DFT results

4H-silicon carbide, As replacing Si (As_Si), site 2a at 0 0 0, in the growth that favours it most | r²SCAN with HSE06 band edges (remark: further charges may be stable) | defect formation energy ΔH_D,q (q = +1, E_F = E_V): 0.13 eV | defect formation energy ΔH_D,q (q = 0, E_F = E_V): 3.22 eV
Cs2ThBr8 (C2/m, no. 12) | r²SCAN+rVV10 | energy above hull (E_hull): 89 meV/atom | cohesion energy: 3.42 eV per atom | ρ: 3.90 g/cc | spin-orbit-corrected formation energy per atom: -1.618 eV per atom